Calculated properties

* Cs3Ac2US6 (C2/m): r²SCAN+rVV10 conduction-band effective mass along a 0.49 m0, electron effective mass m_e* along the b direction 0.52 m0, effective electron mass along c* 0.60 m0
* LaTc4Ge2 (Cmmm): DFT-r2SCAN free-carrier plasma frequency 2.84 eV, square root of the mean-square Fermi velocity 3.17 ×10⁵ m/s, ρ_0 × λ 22.1 ×10⁻¹⁶ Ω m², smallest principal plasma frequency 1.31 eV, largest principal value of ω_p 3.45 eV, product of resistivity and electron mean free path along the most favourable axis 16.2 ×10⁻¹⁶ Ω m²
* NaLi3Rh2O6 (C2/m): DFT-HSE06 maximum absolute local magnetic moment on Rh (atomic-sphere integration) 0.57 μ_B, maximum absolute local magnetic moment on O (atomic-sphere integration) 0.10 μ_B
* MnZr3S6 (Cmc21): DFT-r2SCAN spontaneous magnetization 0.20 T, spin polarization at E_F -34 %
* Y4Ag3Zn (Pmm2): DFT-r2SCAN minimum silver–zinc bond distance d_min 2.90 Å, closest Ag–Ag contact distance 2.94 Å, minimum yttrium–silver bond distance d_min 3.05 Å, minimum yttrium–zinc bond distance d_min 3.06 Å
* Sc2Co2Sn (Cmmm): DFT-r2SCAN C_abs/V of a small sphere in water (400–700 nm) 14 μm²/μm³, C_abs/V of a small sphere in water (700–1350 nm) 5.5 μm²/μm³
* Ta6NiRu5 (Immm): DFT-r2SCAN V_zz at the Ni nucleus -0.50 ×10²¹ V/m², nickel electric field gradient (EFG) asymmetry parameter 0.40, magnitude of e²qQ/h at the Ni site 1.96 MHz, highest zero-field quadrupole resonance frequency of the Ni nuclei 1.00 MHz
* CeErSe3 (Cmcm): r²SCAN+rVV10 (remark: 4f levels left out) theoretical direct band gap 0.25 eV
* SrMg3Ir2 (P6/mmm): DFT-r2SCAN mean Bader charge on strontium atoms 1.33 e, mean Bader charge on magnesium atoms 1.44 e, mean Bader charge on iridium atoms -2.82 e
* AgCo(SO4)2 (C2/m): DFT-HSE06 theoretical bandgap energy 0.86 eV
* RbSnP (P63mc): DFT-HSE06 theoretical direct band gap 1.30 eV, bandgap calculated with spin–orbit coupling (SOC) 1.29 eV, theoretical minimum direct band gap with spin-orbit coupling 1.29 eV
* TlCdGaF6 (Imma): DFT-r2SCAN atomic volume 15.3 Å^3/atom
* CdSnBi2 (Fm-3m): r²SCAN+rVV10 C_abs/V of a small sphere in water (400–700 nm) 5.9 μm²/μm³, C_abs/V of a small sphere in water (700–1350 nm) 3.0 μm²/μm³
* Y2HfO5 (P21/c): DFT-r2SCAN energy spacing of the two uppermost valence bands 0.00 eV
* C8H7NO4S (P-1): r²SCAN+rVV10 stiffness matrix element C11 16.8 GPa, stiffness matrix element C12 7.6 GPa, stiffness matrix element C13 8.5 GPa, stiffness matrix element C22 45.4 GPa, stiffness matrix element C23 17.5 GPa, stiffness matrix element C33 29.1 GPa
* K2InCl3 (Pmmn): r²SCAN+rVV10 conduction-band effective mass along a 0.82 m0, m_e*[001] 1.3 m0, electron effective mass m_e* along the b direction 7.7 m0